Simulation summary

Bi3Li2PdRh3 (space group #193) was studied in r2SCAN+rVV10, where its net magnetic moment μ equals 0.00 μB/atom.
Pd2PtTl3 (space group #65) was studied in DFT-r2SCAN, where its net magnetic moment μ equals 0.00 μB/atom.
In2NSr4 (space group #141) was studied in r2SCAN+rVV10, where its net magnetic moment μ equals 0.00 μB/atom.
Na6Nb3SbO4(PO4)6 (space group P1) was studied in BEEF-vdW, where its net magnetic moment μ equals 0.00 μB/atom.
Within vdW-DF-cx, BaClNaTe (space group #129) is found to have a net magnetic moment μ of 0.00 μB/atom.
BPt5Tc4 (space group #160) was studied in DFT-r2SCAN, where its net magnetic moment μ equals 0.00 μB/atom.
Within r2SCAN+rVV10, BaI3Li (space group #63) is found to have a net magnetic moment μ of 0.00 μB/atom.
Nb3S6Sb (space group #8) was studied in DFT-r2SCAN, where its net magnetic moment μ equals 0.00 μB/atom.